DFT results

We ran harmonic transition-state theory on rev-vdW-DF2 on the reaction Mo(OH)* → MoO* + H* on Mo/Si-terminated tetragonal MoSi2(110) (remark: this method missed its lab check on barriers) and found that its log10 of the forward rate constant in s⁻¹ (200 °C) is 1.0, its log10 of the forward rate constant in s⁻¹ (300 °C) is 2.9, its log10 of the forward rate constant in s⁻¹ (400 °C) is 4.3 and its log10 of the backward rate constant in s⁻¹ (300 °C, per site at unit coverages) is 3.0.
We ran LAK on r2SCAN geometries on a Zn atom (bonded to 4 O at 1.89 to 2.07 Å) in InGaZnO4 (amorphous, quench rate = 3 K/ps) (sample 2, generated by quenching, no defect introduced) (remark: such values missed their lab check; a learned potential made the glass) and found that its quadrupole coupling C_Q of ⁶⁷Zn is -23.0 MHz.
We ran scalar-relativistic ωB97M-V on an isolated Si⁰–Au⁰ atom pair (lowest state found, impact parameter b = 0, vs. E_cm) (remark: not checked against measurements) and found that its distance of closest approach (at 1 eV) is 1.731 Å, its distance of closest approach (at 3 eV) is 1.657 Å, its distance of closest approach (at 10 eV) is 1.503 Å, its distance of closest approach (at 30 eV) is 1.301 Å, its distance of closest approach (at 100 eV) is 1.050 Å and its distance of closest approach (at 300 eV) is 0.818 Å.
When the gas-phase dissociation GeMeBr3⁻ → GeBr3⁻ + CH3 is calculated with ωB97M-V//ωB97X-D3(BJ) (remark: not checked against measurements), the dissociation energy at 0 K is 0.91 eV.
When hexagonal 4H-TbScO3 (fully relaxed, space group P31c) is calculated with r2SCAN+rVV10 (remark: not checked against measurements; the 4H hexagonal cell's phonons weren't tested), the shortest lattice constant is 5.541 Å, the middle lattice constant is 5.541 Å, the longest lattice constant is 9.986 Å, the volume per formula unit is 66.37 Å³ and the largest displacement from an ideal site is 1.13 Å.
When Bi replacing P at the coherent twin interface with (111) twin plane in GaP (gallium monophosphide) [F-43m] (rotation-type twin, total supercell charge 0) is calculated with PBEsol on rescaled r2SCAN geometries (VASP) (remark: not checked against measurements), the segregation energy (on the site nearest the fault plane, negative if bound) is -0.039 eV.
We ran optB88-vdW//rev-vdW-DF2 on N$_2$H$_4$(ads) → 2 NH$_2$(ads) on Mo(110) with 3.6 preadsorbed Br atoms per nm² (periodic surface cell of 1.12 square nanometres) (remark: the same calculation in rev-vdW-DF2 missed its lab check on clean surfaces' barriers; any barrier to entering the layer is left out) and found that its energy of the transition state relative to the gas-phase reactant is -1.48 eV.
When the aqueous cleavage of the Si-N bond of SiH-NH at a corner of the cage Si4(NH)6, whose other corners bear H (a cluster model of silicon nitride) by HF with H3O⁺ (3 further explicit waters, etchant at 1 mol/L, its parts already together, an alternative to the lowest path found, direct path with no adduct) is calculated with PBE0-D3(BJ)/SMD//B3LYP-D4 (remark: this method missed its lab check; ωB97M-V's Si-N barriers are far below those from measured etch rates), the Gibbs energy barrier at 25 °C (largest rise from the reactants or any minimum reached first) is 4.0 kJ/mol.
When gaseous TeBr⁺ (triplet, cation of: tellurium monobromide) is calculated with ωB97X-D3(BJ), the Hirshfeld charge on the Te atom is 0.77 e, the Hirshfeld charge on the Br atom is 0.23 e, the Hirshfeld spin population on the Te atom is 1.66 and the Hirshfeld spin population on the Br atom is 0.34.
When an ordered monolayer of the aminosilane C14H16F17NSi (O-H* + R-SiMe2(NMe2) → O-SiMe2R* + HNMe2, R = 1H,1H,2H,2H-perfluorodecyl) on hydroxylated α-quartz SiO2(0001) (9.7 geminal silanols/nm²) (2.44 molecules/nm², 2 per cell) is calculated with r2SCAN+rVV10 on rev-vdW-DF2 geometries (remark: not checked against measurements), the reaction energy per molecule (from the uncoated surface and the gas, negative if favourable) is -1.23 eV.
When the gas-phase reaction SiH2(NMe2)2 → SiH(NMe2)2 + H is calculated with PBE0-D3(BJ), the Si-H distance to the leaving ligand in the reactant is 1.493 Å, the total Wiberg-Mayer bond order to the leaving ligand is 0.88, the relaxed force constant of the bond that breaks is 268 N/m, the Bader charge on the leaving ligand in the reactant is -0.69 e and the electronic dissociation energy to unrelaxed fragments is 385 kJ/mol.
We ran DFT-r2SCAN on an In atom (bonded to 5 O; to 6 O without the defect; 2.49 Å from the defect) at interstitial H (charge +1; as a hydroxyl; nearest metals In at 2.5 Å, In at 2.6 Å, Ga at 2.6 Å, In at 2.6 Å and In at 2.7 Å) in amorphous In-Ga-O with In:Ga = 2:1 (remark: such values missed their lab check, which had only other elements; a learned potential made the glass) and found that its quadrupole coupling C_Q of ¹¹⁵In is 217 MHz and its field-gradient asymmetry η is 0.59.
When the net deposition reaction PtCl2(CO)2 (g) + 4 SiH3Cl (g) -> PtSi (s) + 3 SiCl2 (g) + 2 CO (g) + 6 H2 (g) is calculated with r2SCAN+rVV10//rev-vdW-DF2 (remark: this method missed its lab check, putting depositions too far uphill), the electronic reaction energy is 3.05 eV, the reaction free energy with each gas at 1 bar (200 °C) is -1.00 eV, the reaction free energy with each gas at 1 bar (300 °C) is -1.76 eV and the reaction free energy with each gas at 1 bar (400 °C) is -2.51 eV.
We ran rev-vdW-DF2 on r2SCAN+rVV10 geometries on the reaction Si-H + HCl → Si-Cl + H2 of one molecule with one Si-H bond in hydrogenated a-SiCN containing 39 atom % H (Si36N22C28H54 supercell) (local environment of one 1.5 Å bond selected for an energetically low transition state: target Si linked to 1 H, 2 N and 1 C, outgoing H to 1 Si) (remark: not checked against measurements; the glass is a bond-switching model) and found that its energy of the molecule beside the bond before it reacts (relative to the free gas and the empty glass) is 0.35 eV.
When a freestanding (100)-oriented Hf0.5Zr0.5O2 thin film 8 cation layers thick, cut from the ferroelectric orthorhombic Pca2_1 phase (both faces modified, each with 2 × (2 F replacing one O) per 26 Å² cell, Hf and Zr occupying alternate planes, polar along c) is calculated with r2SCAN+rVV10 (remark: the same calculation in HSE06 missed its lab check; the k-mesh can miss a band edge), the ionisation energy (from the bulk band edge, polarization's positive face) is 9.32 eV and the ionisation energy (from the bulk band edge, polarization's negative face) is 9.51 eV.
We ran r2SCAN+rVV10 on the band of the bend of OH bonded to two Al and Hf (mixed with the bend of OH bonded to two Al; the highest in wavenumber of 3 such; one mode per cell) at the reacting site after the step O-H* + O-HfCl3* → (O)2HfCl2* + HCl (earlier: HfCl4 binds at O-H and loses Cl as HCl) on hydroxylated (0001) surface of α-Al2O3 at a bridging OH coverage of 15.3 nm⁻² (supercell cross-section 1.4 nm²) (remark: such values missed their lab check in r2SCAN+rVV10; the product may have lower forms) and found that its harmonic wavenumber is 920 cm-1.